Calculated properties

formula & space group & method & result \\
\hline
Ni₂CoTe₂ & Ibam & r2SCAN & shortest Co–Te distance 2.46 angstrom; shortest Ni–Te distance 2.48 angstrom \\
LaAgGa & Imm2 & r2SCAN & shortest Ag–Ga distance 2.73 angstrom; shortest La–Ga distance 3.18 angstrom \\
Ag₆ZnIn₂ & P4₂/mnm & r2SCAN & shortest Ag–Zn distance 2.85 angstrom; shortest Ag–In distance 2.90 angstrom \\
C₁₈H₃₆I₂₀N₄ & P-1 & r2SCAN+rVV10 & shortest C–H distance 1.09 angstrom; shortest C–N distance 1.47 angstrom; shortest N–I distance 2.49 angstrom; distance between nearest iodine atoms 2.77 angstrom \\